DFT results

## RuPtZnAl (#216)
MACE-MPA-0 (machine-learned potential) results
aggregate compressional wave velocity V$_P$: 5.261 km s⁻¹
polycrystalline shear wave velocity: 2.757 km s⁻¹
elastic-constant Debye temperature T$_D$: 381.9 K

## Al$_4$SbBi$_3$ (#215)
PBEsol results
aggregate compressional wave velocity V$_P$: 3.656 km s⁻¹
polycrystalline shear wave velocity: 2.038 km s⁻¹
elastic-constant Debye temperature T$_D$: 214.5 K

## TiRu7 (Fm-3m)
PBEsol results
aggregate compressional wave velocity V$_P$: 6.749 km s⁻¹
polycrystalline shear wave velocity: 3.757 km s⁻¹
elastic-constant Debye temperature T$_D$: 522.5 K

## Sr6SnSiNF (F-43m)
PBEsol results
aggregate compressional wave velocity V$_P$: 4.462 km s⁻¹
polycrystalline shear wave velocity: 2.776 km s⁻¹
elastic-constant Debye temperature T$_D$: 305.0 K

## Pd2Cu3 (C2/m)
PBEsol results
aggregate compressional wave velocity V$_P$: 4.922 km s⁻¹
polycrystalline shear wave velocity: 2.284 km s⁻¹
elastic-constant Debye temperature T$_D$: 328.0 K

## ScZrCo$_4$ (#216)
PET-OMat-S (machine-learned potential) results
aggregate compressional wave velocity V$_P$: 5.296 km s⁻¹
polycrystalline shear wave velocity: 2.752 km s⁻¹
elastic-constant Debye temperature T$_D$: 384.6 K

## ordered Al$_{0.25}$Ga$_{0.75}$N (#8)
r2SCAN results
aggregate compressional wave velocity V$_P$: 8.087 km s⁻¹
polycrystalline shear wave velocity: 4.613 km s⁻¹
elastic-constant Debye temperature T$_D$: 682.8 K

## B4P2AsSb (Amm2)
GFN1-xTB (tight binding) results
aggregate compressional wave velocity V$_P$: 7.967 km s⁻¹
polycrystalline shear wave velocity: 4.922 km s⁻¹
elastic-constant Debye temperature T$_D$: 681.2 K

## Ca$_2$Mg$_4$SSe$_5$ (#2)
PBEsol results
aggregate compressional wave velocity V$_P$: 5.376 km s⁻¹
polycrystalline shear wave velocity: 3.167 km s⁻¹
elastic-constant Debye temperature T$_D$: 375.8 K

## Na$_2$LiAgAu$_2$C$_6$ (#5)
HSE06 results
aggregate compressional wave velocity V$_P$: 3.722 km s⁻¹
polycrystalline shear wave velocity: 1.993 km s⁻¹
elastic-constant Debye temperature T$_D$: 243.2 K

## Ba$_3$In$_2$As$_3$P (#5)
PBEsol results
aggregate compressional wave velocity V$_P$: 3.598 km s⁻¹
polycrystalline shear wave velocity: 1.996 km s⁻¹
elastic-constant Debye temperature T$_D$: 211.1 K

## NbIrSi (#216)
PET-OMAD-S (machine-learned potential) results
aggregate compressional wave velocity V$_P$: 5.055 km s⁻¹
polycrystalline shear wave velocity: 2.448 km s⁻¹
elastic-constant Debye temperature T$_D$: 318.0 K

## Cs$_2$SrCdCl$_6$ (#225)
PET-MAD-S 1.6+D3(BJ) (machine-learned potential) results
aggregate compressional wave velocity V$_P$: 3.643 km s⁻¹
polycrystalline shear wave velocity: 1.937 km s⁻¹
elastic-constant Debye temperature T$_D$: 203.4 K

## TaNiCuAl (#216)
MACE-MPA-0 (machine-learned potential) results
aggregate compressional wave velocity V$_P$: 5.305 km s⁻¹
polycrystalline shear wave velocity: 2.515 km s⁻¹
elastic-constant Debye temperature T$_D$: 353.2 K

## AlNbO$_4$ (#216)
PET-OMAD-S (machine-learned potential) results
aggregate compressional wave velocity V$_P$: 7.465 km s⁻¹
polycrystalline shear wave velocity: 2.979 km s⁻¹
elastic-constant Debye temperature T$_D$: 349.7 K

## Na$_2$LiO$_9$ (#44)
PBEsol results
aggregate compressional wave velocity V$_P$: 4.614 km s⁻¹
polycrystalline shear wave velocity: 2.437 km s⁻¹
elastic-constant Debye temperature T$_D$: 356.1 K

## Mg$_2$Hf$_2$As$_3$P (#6)
PBEsol results
aggregate compressional wave velocity V$_P$: 4.625 km s⁻¹
polycrystalline shear wave velocity: 2.586 km s⁻¹
elastic-constant Debye temperature T$_D$: 317.9 K

## BiSbIn$_2$O$_6$ (#146)
BEEF-vdW results
aggregate compressional wave velocity V$_P$: 3.401 km s⁻¹
polycrystalline shear wave velocity: 1.880 km s⁻¹
elastic-constant Debye temperature T$_D$: 249.5 K

## CsGaTe2 (P42/m)
r2SCAN results
aggregate compressional wave velocity V$_P$: 1.732 km s⁻¹
polycrystalline shear wave velocity: 0.927 km s⁻¹
elastic-constant Debye temperature T$_D$: 80.83 K

## Ga3AlAsSb2P (Pm)
PBEsol results
aggregate compressional wave velocity V$_P$: 4.795 km s⁻¹
polycrystalline shear wave velocity: 2.760 km s⁻¹
elastic-constant Debye temperature T$_D$: 313.1 K

## Fe$_4$Co$_2$Al$_3$Si$_3$ (#44)
PBEsol results
aggregate compressional wave velocity V$_P$: 8.100 km s⁻¹
polycrystalline shear wave velocity: 4.756 km s⁻¹
elastic-constant Debye temperature T$_D$: 714.0 K

## Na2InSbI5Br (P1)
PBEsol results
aggregate compressional wave velocity V$_P$: 2.217 km s⁻¹
polycrystalline shear wave velocity: 1.050 km s⁻¹
elastic-constant Debye temperature T$_D$: 104.2 K

## Ba$_2$MgCd$_3$Ge$_4$ (#21)
PBEsol results
aggregate compressional wave velocity V$_P$: 3.724 km s⁻¹
polycrystalline shear wave velocity: 2.060 km s⁻¹
elastic-constant Debye temperature T$_D$: 236.4 K

## CuY$_3$N (#221)
PET-MAD-S 1.6 (machine-learned potential) results
aggregate compressional wave velocity V$_P$: 5.336 km s⁻¹
polycrystalline shear wave velocity: 3.089 km s⁻¹
elastic-constant Debye temperature T$_D$: 368.6 K